Computed values

scalar-relativistic r2SCAN predicts that an isolated pair of neutral Ti and Cs atoms (lowest electronic state found, spin-unrestricted) has a ⟨S²⟩ at 0.7 Å of 0.75, a ⟨S²⟩ at 0.8 Å of 0.75, a ⟨S²⟩ at 0.9 Å of 0.75, a ⟨S²⟩ at 1 Å of 3.76, a ⟨S²⟩ at 1.1 Å of 3.76 and a ⟨S²⟩ at 1.2 Å of 8.76.
scalar-relativistic r2SCAN predicts that the Ne–V pair (neutral atoms, isolated) (lowest electronic state found, spin-unrestricted) has a ⟨S²⟩ at 2.6 Å of 8.75.
scalar-relativistic r2SCAN predicts that an isolated pair of neutral Ne and Al atoms (lowest electronic state found, spin-unrestricted) has a ⟨S²⟩ at 0.4 Å of 0.77, a ⟨S²⟩ at 0.45 Å of 0.77, a ⟨S²⟩ at 0.5 Å of 0.77, a ⟨S²⟩ at 0.6 Å of 0.77, a ⟨S²⟩ at 0.7 Å of 0.77 and a ⟨S²⟩ at 0.8 Å of 0.77.
scalar-relativistic r2SCAN gives the Ne–Y pair (neutral atoms, isolated) (lowest electronic state found, spin-unrestricted) a ⟨S²⟩ at 3 Å of 1.20 and a ⟨S²⟩ at 3.25 Å of 1.20.
scalar-relativistic r2SCAN gives the W–Re pair (neutral atoms, isolated) (lowest electronic state found, spin-unrestricted) a ⟨S²⟩ at 1 Å of 1.26, a ⟨S²⟩ at 1.1 Å of 1.20, a ⟨S²⟩ at 1.2 Å of 0.76, a ⟨S²⟩ at 1.3 Å of 0.75, a ⟨S²⟩ at 1.4 Å of 0.76 and a ⟨S²⟩ at 1.5 Å of 0.76.
scalar-relativistic r2SCAN predicts that the Li–In pair (neutral atoms, isolated) (lowest electronic state found, spin-unrestricted) has a ⟨S²⟩ at 2.4 Å of 2.01.
scalar-relativistic r2SCAN gives the Se–Ag pair (neutral atoms, isolated) (lowest electronic state found, spin-unrestricted) a ⟨S²⟩ at 1.3 Å of 0.75, a ⟨S²⟩ at 1.4 Å of 0.75, a ⟨S²⟩ at 1.5 Å of 0.75, a ⟨S²⟩ at 1.6 Å of 0.75, a ⟨S²⟩ at 1.8 Å of 0.75 and a ⟨S²⟩ at 2 Å of 0.76.
scalar-relativistic r2SCAN gives the Ar–Cd pair (neutral atoms, isolated) (lowest electronic state found, spin-unrestricted) a ⟨S²⟩ at 0.7 Å of 0.00, a ⟨S²⟩ at 0.8 Å of 0.00, a ⟨S²⟩ at 0.9 Å of 0.00, a ⟨S²⟩ at 1 Å of 0.00, a ⟨S²⟩ at 1.1 Å of 0.00 and a ⟨S²⟩ at 1.2 Å of 0.00.
scalar-relativistic r2SCAN gives the Ga–Kr pair (neutral atoms, isolated) (lowest electronic state found, spin-unrestricted) a ⟨S²⟩ at 1.2 Å of 0.76, a ⟨S²⟩ at 1.3 Å of 0.76, a ⟨S²⟩ at 1.4 Å of 0.76, a ⟨S²⟩ at 1.5 Å of 0.76, a ⟨S²⟩ at 1.6 Å of 0.76 and a ⟨S²⟩ at 1.8 Å of 0.76.
scalar-relativistic r2SCAN gives the Cr–Tl pair (neutral atoms, isolated) (lowest electronic state found, spin-unrestricted) a ⟨S²⟩ at 2.2 Å of 9.45, a ⟨S²⟩ at 2.4 Å of 8.80 and a ⟨S²⟩ at 2.6 Å of 8.88.
scalar-relativistic r2SCAN gives the K–Ta pair (neutral atoms, isolated) (lowest electronic state found, spin-unrestricted) a ⟨S²⟩ at 0.3 Å of 2.01, a ⟨S²⟩ at 0.35 Å of 2.01, a ⟨S²⟩ at 0.4 Å of 2.05, a ⟨S²⟩ at 0.45 Å of 2.04, a ⟨S²⟩ at 0.5 Å of 2.03 and a ⟨S²⟩ at 0.6 Å of 2.01.
scalar-relativistic r2SCAN gives an isolated pair of neutral Kr and Ir atoms (lowest electronic state found, spin-unrestricted) a ⟨S²⟩ at 2.4 Å of 3.76, a ⟨S²⟩ at 2.6 Å of 3.76 and a ⟨S²⟩ at 2.8 Å of 3.75.
scalar-relativistic r2SCAN predicts that the O–Se pair (neutral atoms, isolated) (lowest electronic state found, spin-unrestricted) has a ⟨S²⟩ at 0.15 Å of 0.00, a ⟨S²⟩ at 0.2 Å of 0.00, a ⟨S²⟩ at 0.25 Å of 0.00, a ⟨S²⟩ at 0.3 Å of 2.00, a ⟨S²⟩ at 0.35 Å of 2.00 and a ⟨S²⟩ at 0.4 Å of 2.00.
scalar-relativistic r2SCAN gives the Pd–Cd pair (neutral atoms, isolated) (lowest electronic state found, spin-unrestricted) a ⟨S²⟩ at 0.35 Å of 6.24, a ⟨S²⟩ at 0.4 Å of 12.03, a ⟨S²⟩ at 0.45 Å of 6.05, a ⟨S²⟩ at 0.5 Å of 12.03, a ⟨S²⟩ at 0.6 Å of 0.00 and a ⟨S²⟩ at 0.7 Å of 0.00.
scalar-relativistic r2SCAN gives the Mn–Ir pair (neutral atoms, isolated) (lowest electronic state found, spin-unrestricted) a ⟨S²⟩ at 1.3 Å of 2.01, a ⟨S²⟩ at 1.4 Å of 2.01, a ⟨S²⟩ at 1.5 Å of 2.02, a ⟨S²⟩ at 1.6 Å of 6.06, a ⟨S²⟩ at 1.8 Å of 6.18 and a ⟨S²⟩ at 2 Å of 12.1.
scalar-relativistic r2SCAN gives the Nb–Pd pair (neutral atoms, isolated) (lowest electronic state found, spin-unrestricted) a ⟨S²⟩ at 2.2 Å of 3.83.
scalar-relativistic r2SCAN predicts that an isolated pair of neutral Cu and Tc atoms (lowest electronic state found, spin-unrestricted) has a ⟨S²⟩ at 0.7 Å of 2.02, a ⟨S²⟩ at 0.8 Å of 2.02, a ⟨S²⟩ at 0.9 Å of 2.03, a ⟨S²⟩ at 1 Å of 2.05, a ⟨S²⟩ at 1.1 Å of 2.04 and a ⟨S²⟩ at 1.2 Å of 2.03.
scalar-relativistic r2SCAN predicts that the Y–I pair (neutral atoms, isolated) (lowest electronic state found, spin-unrestricted) has a ⟨S²⟩ at 2.4 Å of 0.00.
scalar-relativistic r2SCAN gives an isolated pair of neutral S and Re atoms (lowest electronic state found, spin-unrestricted) a ⟨S²⟩ at 2 Å of 8.77.
scalar-relativistic r2SCAN predicts that the B–Ta pair (neutral atoms, isolated) (lowest electronic state found, spin-unrestricted) has a ⟨S²⟩ at 1.6 Å of 2.02 and a ⟨S²⟩ at 1.8 Å of 6.02.
scalar-relativistic r2SCAN gives the Cr–Hg pair (neutral atoms, isolated) (lowest electronic state found, spin-unrestricted) a ⟨S²⟩ at 0.7 Å of 2.03, a ⟨S²⟩ at 0.8 Å of 2.03, a ⟨S²⟩ at 0.9 Å of 2.02, a ⟨S²⟩ at 1 Å of 2.02, a ⟨S²⟩ at 1.1 Å of 2.02 and a ⟨S²⟩ at 1.2 Å of 6.01.
scalar-relativistic r2SCAN gives the Ca–Ca pair (neutral atoms, isolated) (lowest electronic state found, spin-unrestricted) a ⟨S²⟩ at 0.2 Å of 2.03, a ⟨S²⟩ at 0.25 Å of 2.00, a ⟨S²⟩ at 0.3 Å of 0.00, a ⟨S²⟩ at 0.35 Å of 2.00, a ⟨S²⟩ at 0.4 Å of 2.00 and a ⟨S²⟩ at 0.45 Å of 2.00.
scalar-relativistic r2SCAN predicts that the Nb–In pair (neutral atoms, isolated) (lowest electronic state found, spin-unrestricted) has a ⟨S²⟩ at 0.35 Å of 6.01, a ⟨S²⟩ at 0.4 Å of 1.00, a ⟨S²⟩ at 0.45 Å of 1.46, a ⟨S²⟩ at 0.5 Å of 12.02, a ⟨S²⟩ at 0.6 Å of 2.04 and a ⟨S²⟩ at 0.7 Å of 2.02.
scalar-relativistic r2SCAN gives the Cl–Pb pair (neutral atoms, isolated) (lowest electronic state found, spin-unrestricted) a ⟨S²⟩ at 0.7 Å of 0.76, a ⟨S²⟩ at 0.8 Å of 0.76, a ⟨S²⟩ at 0.9 Å of 0.76, a ⟨S²⟩ at 1 Å of 0.76, a ⟨S²⟩ at 1.1 Å of 0.76 and a ⟨S²⟩ at 1.2 Å of 0.76.